With PBEsol, we obtain for K2Sc6Te9 (P-62m) a modulus of rigidity of 18 GPa and an elastic modulus of 46 GPa. With r²SCAN+U, we obtain for a MoO6Y2(100) slab (P2/c) (on: anion) a H adsorption energy at an anion site of -1.31 eV.